crystal	symmetry	case	theory	remark	result
tetragonal ZrO2 (P42/nmc) whose cation sites are 3.12% La and 3.12% Al and whose O sites are 1.56% vacant for charge compensation	-	stress-free, one quasi-random Zr30LaAlO63 cell	r2SCAN+rVV10	-	average QTAIM atomic charge of La 2.15 e; average QTAIM atomic charge of Zr 2.69 e; average QTAIM atomic charge of Al 2.58 e; average QTAIM atomic charge of O -1.36 e
bare RuAl(110)	-	F atom (in C4F3; bonded to C; F-C 1.31 Å; one of 2 alike) of reacted hexafluorobutadiene (split into 3 × F (on Al and Ru) and C4F3 (on Al and Ru)), coverage 1.00 per nm²	PBEsol ΔSCF on r2SCAN+rVV10 geometries	not checked against measurements; other products may be lower	F 1s XPS chemical shift from F in the 1.31 Å F–C bond of gas-phase C4F6 (work function of the adsorbate-free surface added) -2.47 eV
bare TiN(100) surface	-	O atom (bonded to H and C, and to Ti of the surface) of intact adsorbed tBuCOOH, coverage 0.86 per nm²	PBEsol ΔSCF on r2SCAN+rVV10 geometries	not checked against measurements; at best metastable, as a reacted form is lower	core-level O 1s binding-energy shift (relative to O bonded to H and C in gaseous tBuCOOH, after adding the adsorbate-free surface's work function) -3.81 eV
gas-phase dissociation Co(acac) → Co + acac	-	acac: acetylacetonato	B2GP-PLYP-D3(BJ)//ωB97X-D3(BJ)	not checked against measurements; spin-contaminated; an electronic state is unsure	bond dissociation energy at 0 K 3.27 eV
the reaction H2* + Cl* → HCl* + H* on Al/Sc-terminated Al3Sc(111)	-	-	rev-vdW-DF2	not checked against measurements	reaction energy E_rxn, non-interacting separate adsorbates 1.23 eV
gold in place of an tungsten atom in amorphous W2C	-	mean over sites	RPBE on r2SCAN geometries	not checked against measurements; a learned potential made the glass; only 1 site gave a value; sites were chosen for an easy hop of the host's atom	binding energy with an adjacent tungsten vacancy, positive when binding is favorable -0.68 eV; vacancy-assisted diffusion activation energy measured from the W self-diffusion value (difference of migration barriers, less the binding to the vacancy) 0.70 eV
indium zinc oxide (amorphous, 1 In per 1 Zn)	-	In atom (neighbours O at 2.07, 2.11, 2.13, 2.16 and 2.39 Å; H at 2.43 Å; nearest metal Zn at 2.99 Å; 2.43 Å from the defect) at interstitial H (charge 0; as H on metal; nearest metals Zn at 1.7 Å, In at 2.1 Å, In at 2.4 Å, In at 3.0 Å and In at 3.3 Å)	LAK on r2SCAN geometries	a learned potential made the glass; the structure isn't a minimum in HSE06; the isotropic part lacks core polarization; this form is never the stable one in HSE06	¹¹⁵In isotropic hyperfine coupling constant -69.7 MHz; weakest principal hyperfine coupling to the indium-115 nucleus -67.2 MHz; principal value of A(¹¹⁵In) with the second-largest magnitude -68.6 MHz; ¹¹⁵In hyperfine coupling tensor principal component (largest in magnitude) -73.4 MHz
H-saturated Si(100)-(2×1) dimer surface, one H per dimer atom	-	reaction Si-H* + HfCl4 → Si-Cl* + HfHCl3 (ligand's swap with surface hydrogen), 1.18 nm² cell	r2SCAN+rVV10	-	Si-Cl bond length of the newly formed bond in the product 2.08 Å
substitutional nitrogen impurity (N_O) in amorphous In-Ga-Zn-O of composition In:Ga:Zn = 1:4:1	-	at an O site originally bonded to Ga at 1.83 Å, Ga at 1.87 Å, In at 2.25 Å, Fermi level at the conduction band minimum, against ½N2 and ½O2	HSE	a learned potential made the glass; not checked against measurements, and a related check on crystals missed; one site in one model	ΔE_f (charge +1) 6.21 eV; ΔE_f (charge -1) 3.76 eV
CaRh2B2	Fddd, No. 70	r2SCAN structure, axes a < b < c	r2SCAN + spin-orbit coupling	-	areal ballistic conductance for transport normal to the (001) plane 0.120 ×10¹⁵ S/m²; areal ballistic conductance for transport normal to the (100) plane 0.193 ×10¹⁵ S/m²; areal ballistic conductance for transport normal to the (010) plane 0.206 ×10¹⁵ S/m²; areal ballistic conductance for transport normal to the (110) plane 0.200 ×10¹⁵ S/m²; areal ballistic conductance for transport normal to the (101) plane 0.193 ×10¹⁵ S/m²; areal ballistic conductance for transport normal to the (011) plane 0.184 ×10¹⁵ S/m²
wurtzite AlN with Li on 8.33% of the cation sites and P on 8.33% of the cation sites	-	stress-free, one quasi-random Al40Li4P4N48 cell, single domain	r2SCAN+rVV10	-	electronic (clamped-ion) part of the piezoelectric coefficient e33 -0.38 C/m²; e33 − e33^(0), with e33^(0) the clamped-ion term 1.66 C/m²; C33 (clamped-ion) 462 GPa
free-standing (100) film of 4 cation layers cut from body-centred tetragonal (P42/mnm) GaN	-	indexed on a 5.5 × 5.5 × 3.2 Å cell, bare	HSE06 on r2SCAN+rVV10 geometries	not checked against measurements; the k-mesh can miss a band edge	ionisation potential averaged over the two faces 6.23 eV; mean electron affinity of the two faces 3.11 eV; calculated VBM–CBM gap (counting any surface states) 3.12 eV
structurally distorted (100)-oriented cubic TaN with a bare surface	-	C atom (bonded to 3 H and C; one of 2 alike) of intact adsorbed acetylacetone (enol), coverage 0.65 per nm²	PBEsol ΔSCF on r2SCAN+rVV10 geometries	not checked against measurements; the thin slab distorts; the surface is metastable, as it has a lower form; the slab is probably too thin, so it may be 0.4 eV off; at best metastable, as a reacted form is lower	core-level C 1s binding-energy shift (relative to C bonded to 3 H and C in gaseous Hacac, 1.49 Å from its heavy neighbour, after adding the adsorbate-free surface's work function) -2.50 eV
P replacing one Si atom at a depth of 0.6 Å in Ni-terminated δ-Ni2Si(100)	-	axes b < a < c	BEEF-vdW on rescaled rev-vdW-DF2 geometries	the same calculation in rev-vdW-DF2 missed its lab check on pure metals	E_seg (vs. equivalent site 3.5 Å deep, negative when this site is preferred) -0.78 eV
gas-phase reaction CH3C(CH2)OH → CH3CCH + H2O	-	-	RPBE//PBE0-D3(BJ)	not checked against measurements	Δ_rH(298 K) 107.4 kJ mol⁻¹
bare amorphous Al2O3	-	reaction HfCl4 → HfCl3* + Cl* at a full inhibitor layer of (dimethylamino)trimethylsilane (bound by SiMe3(NMe2) → SiC4H12N* + CH3*; 0.9 per nm²), 1.11 nm² cell	r2SCAN+rVV10	not checked against measurements; an unconfirmed saddle; one patch of a glass that a learned potential made	E_TS − E(separated reactants) -1.58 eV; reaction barrier from the adsorbed state 0.85 eV; E_TS(inhibited) − E_TS(uninhibited), each at its best site 1.03 eV
scission of the Si-N bond of Si(NH2)2F-NHSiH3 (a Si3N4 model cluster) by OH⁻ in aqueous solution	-	4 further explicit waters, etchant at 1 mol/L, associative path	ωB97M-V/SMD//B3LYP-D4	this method missed its lab check	reactant-complex free energy at 25 °C, referenced to the free reactants 23.9 kJ mol⁻¹; ΔG of TS1 for Si-O bond formation at 25 °C with respect to the separate reactants 52.6 kJ mol⁻¹; ΔG(INT1, adduct) at 25 °C relative to separated reactants -14.2 kJ mol⁻¹; G(TS2) − G(separated reactants) for H transfer at 25 °C 22.7 kJ mol⁻¹; Gibbs energy ΔG of the 2nd intermediate (addition complex) relative to the infinitely separated reactants at 25 °C 20.5 kJ mol⁻¹; G_rel of the product complex (25 °C, reference: infinitely separated reactants) -32.2 kJ mol⁻¹
gas-phase ion-pair formation e⁻ + PhCF3 → Ph⁺ + CF3⁻ + e⁻	-	parent molecule: trifluoromethylbenzene	r2SCAN-D4//ωB97X-D3(BJ)	not checked against measurements	0 K thermochemical threshold energy 11.09 eV
gaseous PH2(CF3)	-	name: (trifluoromethyl)phosphine	ωB97M-V//ωB97X-D3(BJ)	the ion is at best metastable	P 3p component of the MO hosting the attached electron after geometry relaxation of the anion 57 %; C 2s component of the MO hosting the attached electron after geometry relaxation of the anion 16 %; C 2p component of the MO hosting the attached electron after geometry relaxation of the anion 10 %; F 2p component of the MO hosting the attached electron after geometry relaxation of the anion 6 %; excess-electron MO fraction outside the free atoms' occupied AO shells (optimized anion) 10 %; root-mean-square orbital radius r_rms of the excess electron (relaxed anion) 2.1 Å
gaseous BCl2(NEt2)	-	name: dichloro(diethylamino)borane	ωB97M-V//ωB97X-D3(BJ)	-	proportion of N 2p character in the vertically ionised molecular orbital 58 %; proportion of Cl 3p character in the vertically ionised molecular orbital 14 %; proportion of C 2p character in the vertically ionised molecular orbital 14 %; proportion of H 1s character in the vertically ionised molecular orbital 6 %; proportion of B 2p character in the vertically ionised molecular orbital 5 %; RMS radius of the orbital vacated by vertical ionization 1.8 Å
gas-phase dissociative ionization e⁻ + GaH(OMe) → GaH + OCH3⁺ (rearranged) + 2 e⁻	-	-	ωB97M-V//ωB97X-D3(BJ)	not checked against measurements	0 K thermochemical threshold energy 9.38 eV
amorphous ZrO2 network	-	one Kr atom, at one cell's lowest site, centred 2.08 Å from the nearest atom of the undisturbed glass, closest contact Kr to O 2.70 Å	r2SCAN+rVV10	not checked against measurements; a learned potential made the glass	gas insertion energy E_ins (w.r.t. the free gas, negative for binding) 1.94 eV; vibrational zero-point contribution to the solution energy E_sol 0.03 eV
atomic F on the Al/Co-terminated CoAl(110) surface	-	1.5 F atoms/nm², most stable site	rev-vdW-DF2	-	largest host-lattice atomic displacement u_max 0.11 Å; elastic strain energy stored in the host lattice 0.12 eV
gas-phase reaction ZnMe(SiH3) → Zn(SiH3) + Me	-	-	a collision-limit estimate on r2SCAN-D4//PBE0-D3(BJ)	not checked against measurements	log10(k∞,max/s⁻¹) at 200 °C -12.9; log10(k∞,max/s⁻¹) at 300 °C -7.5; log10(k∞,max/s⁻¹) at 400 °C -3.8
gas-phase dissociative electron attachment e⁻ + Mo(NtBu)Cl2 → Mo(NtBu)Cl⁻ + Cl	-	-	ωB97M-V//ωB97X-D3(BJ)	not checked against measurements	0 K thermochemical threshold energy 2.86 eV
non-crystalline InGaZnO4 formed by cooling at 270 kelvin per picosecond	-	Zn atom (bonded to 4 O at 1.94 to 2.08 Å), defect-free, quenched sample 2	r2SCAN with semicore states	such values missed their lab check; a learned potential made the glass	C_Q(⁶⁷Zn) -18.7 MHz
gaseous BaH	-	name: barium monohydride	binary-encounter-Bethe (BEB) theory on Hartree-Fock orbitals with an ωB97M-V threshold	not checked against measurements; too low, as an outer core shell is left out	rate coefficient for ionization by electron impact (Maxwell–Boltzmann distribution, k_BT_e = 2 eV) 8.4e-15 m³/s; rate coefficient for ionization by electron impact (Maxwell–Boltzmann distribution, k_BT_e = 3 eV) 2.4e-14 m³/s; rate coefficient for ionization by electron impact (Maxwell–Boltzmann distribution, k_BT_e = 5 eV) 6.3e-14 m³/s; rate coefficient for ionization by electron impact (Maxwell–Boltzmann distribution, k_BT_e = 10 eV) 1.4e-13 m³/s
surface reaction (CH3)3CNH2_ads → CH3C(CH2)(CH3)NH2_ads + H_ads on single-crystal Mo(110)	-	-	optB88-vdW//rev-vdW-DF2	the same calculation in rev-vdW-DF2 missed its lab check	activation energy (E_a) relative to the adsorbed reactant state 0.72 eV; transition-state energy relative to the gas-phase reactant -0.68 eV
W(110) (clean surface)	-	reaction Hf(MeCp)2Me(OMe) → C14H19HfO* + H* (by C-H scission; Hf(MeCp)2Me(OMe) = methoxo(methyl)bis(methylcyclopentadienyl)hafnium) at a full inhibitor layer of acetic acid (bound by AcOH → C2H3O2* + ½ H2; 7.4 per nm²), less one molecule per cell,, 1.48 nm² cell, gas at 10 Pa	transition-state theory on optB88-vdW//r2SCAN+rVV10	not checked against measurements; an unconfirmed saddle; with estimated vibrations	Arrhenius activation energy for reaction from the adsorbed state (250 °C) 2.28 eV; common logarithm of the forward reaction rate coefficient (per second, from the adsorbed state) at 250 °C -11.3; log10 of the reaction probability per surface collision at 250 °C -24.0
beta-Si3N4	-	O–O complex (O_{i}–O_{i}), charge -1, spin 1/2, about C1 symmetry, nucleus: Si with 4 N at 1.72 to 1.74 Å, 2.61 Å from the atom with the most spin	r2SCAN on HSE06 geometries	-	net unpaired spin inside the atomic Voronoi polyhedron 0.023 electrons
amorphous In-Ga-Zn oxide (In:Ga:Zn = 1:3:6)	-	O atom (bonded to 2 Ga and 1 Zn; 2.79 Å from the defect) at an O vacancy holding two H (charge 0; as two H on metals; the missing O was bonded to 1 Ga and 3 Zn; nearest metals Zn at 2.0 Å, Zn at 2.1 Å, Ga at 2.6 Å, Zn at 2.8 Å and Zn at 3.3 Å)	LAK on r2SCAN geometries	such values missed their lab check; a learned potential made the glass	nuclear quadrupole coupling constant C_Q of ¹⁷O 4.91 MHz
Ti_5 on clean TiC(100)	-	lowest heaped or upright form	r2SCAN+rVV10	-	d_min(Ti-Ti) in the cluster 2.50 Å; d_min to surface C 1.95 Å; cluster charge by Bader (QTAIM) partitioning 2.18 e; cluster net spin magnetic moment from Hirshfeld analysis 4.6 Bohr magnetons; binding energy of the cluster to the surface, relative to the free cluster in the same frozen geometry (positive if bound) 11.49 eV